First-principles data

famatinite-type Cu₃AsSe₄ by DFT (PBEsol) -> cell volume per atom 21.1 Å3/atom
Sc5Al3C (P63/mcm) by DFT (r2SCAN) -> cell volume per atom 19.6 Å3/atom